DFT results

| Crystal | Case | Method | Mean anion shift relative to the cation sublattice [Å] | Anion effective charge Z_eff averaged over its displacement [e] |
|---|---|---|---|---|
| vacancy-compensated Tm-doped Pca2₁ Hf₀.₅Zr₀.₅O₂, Tm on 6.25% of cation sites and vacancies on 1.56% of O sites | at zero stress, one Hf₁₅Zr₁₅Tm₂O₆₃ SQS realization, spatially uniform switching, roles of polar and spacer layers exchanged | r2SCAN+rVV10 | 0.538 | -1.96 |
| Hf₀.₅Zr₀.₅O₂ (orthorhombic, Pca21, polar) with 6.25% of the anions replaced by S | at zero stress, one Hf₁₆Zr₁₆O₆₀S₄ SQS realization, spatially uniform switching, roles of polar and spacer layers exchanged | r2SCAN+rVV10 | 0.661 | -1.96 |
| vacancy-compensated Sr-doped Pca2₁ Hf₀.₅Zr₀.₅O₂, Sr on 3.12% of cation sites and vacancies on 1.56% of O sites | -3% biaxially strained (001) film, disorder represented by a single Zr₁₆Hf₁₅SrO₆₃ SQS, concerted polarization flip along the tetragonal pathway | r2SCAN+rVV10 | 0.556 | -2.07 |
| polar orthorhombic (Pca21) ZrO2 with Lu on 6.25% of the cation sites and compensating vacancies on 1.56% of the O sites | (001) film at 0% biaxial strain, one quasi-random Zr30Lu2O63 cell, uniform polarization reversal with oxygen crossing the cation planes, through Pbcm | r2SCAN+rVV10 | 0.714 | -2.01 |
| polar orthorhombic (Pca21) ZrO₂ with Ce on 12.5% of the cation sites | (111)-oriented film at -2% epitaxial strain, biaxial, one Zr₂₈Ce₄O₆₄ special quasirandom structure, uniform switching in which polar layers become spacers and vice versa | r2SCAN+rVV10 | 0.530 | -1.97 |
| polar orthorhombic (Pca21) Hf0.5Zr0.5O2 with Sc on 6.25% of the cation sites and W on 3.12% of the cation sites | stress-free, one quasi-random Zr15Hf14Sc2WO64 cell, uniform polarization reversal with the polar and spacer layers swapping roles | r2SCAN+rVV10 | 0.568 | -1.96 |
| vacancy-compensated Mg-doped Pca2₁ Hf₀.₇₅Zr₀.₂₅O₂, Mg on 6.25% of cation sites and vacancies on 3.12% of O sites | at zero stress, one Hf₂₃Zr₇Mg₂O₆₂ SQS realization, spatially uniform switching, roles of polar and spacer layers exchanged | r2SCAN+rVV10 | 0.498 | -1.96 |
| vacancy-compensated Y-doped Pca2₁ HfO₂, Y on 6.25% of cation sites and vacancies on 1.56% of O sites | Hf₃₀Y₂O₆₃ SQS (one configuration), (001) film strained biaxially by +2%, collective polarization reversal, anions crossing the cation planes, Pbcm-mediated | r2SCAN+rVV10 | 0.732 | -2.09 |
| wurtzite Al₀.₇₅Sc₀.₂₅N carrying Be on the cation sublattice at 2.08% site occupancy and O on the anion sublattice at 2.08% site occupancy | zero stress, single Al₃₅Sc₁₂BeN₄₇O SQS, homogeneous polarization switching via the nonpolar h-BN-like phase | r2SCAN+rVV10 | 1.088 | -2.97 |
| vacancy-compensated Sc-doped Pca2₁ Hf₀.₇₅Zr₀.₂₅O₂, Sc on 12.5% of cation sites and vacancies on 3.12% of O sites | fully relaxed, one Hf₂₁Zr₇Sc₄O₆₂ SQS, uniform shift-across (SA) switching path through Pbcm, O passing through the cation planes | r2SCAN+rVV10 | 0.774 | -2.02 |